- ErCoSi (Pnma): r²SCAN (remark: 4f moments left out) net magnetic moment 0.00 μB/atom
- CsPt4SiTe2 (P4/mmm): r²SCAN net magnetic moment 0.00 μB/atom
- Sr5As2Te2 (Cmcm): r2SCAN+rVV10 net magnetic moment 0.00 μB/atom
- TiMoC2 (P63/mmc): r²SCAN net magnetic moment 0.00 μB/atom
- rubidium calcium chloride (Pnma): r2SCAN+rVV10 net magnetic moment 0.00 μB/atom
- ZnPo (F-43m): r2SCAN+rVV10 net magnetic moment 0.00 μB/atom
- NaAgAl2F8 (Amm2): r²SCAN net magnetic moment 0.00 μB/atom
- Sb2TeSe3 (P21/m): r2SCAN+rVV10 net magnetic moment 0.00 μB/atom
- Lu2Ta2W3Re2 (I4/mmm): r2SCAN+rVV10 net magnetic moment 0.00 μB/atom
- Rh2Pd3Au4Hg2Cd8 (Cmmm): r²SCAN net magnetic moment 0.00 μB/atom
- Bi2TiWO8 (P2221): r²SCAN net magnetic moment 0.00 μB/atom
- Pb2BiTe3I (R3m): r2SCAN+rVV10 net magnetic moment 0.00 μB/atom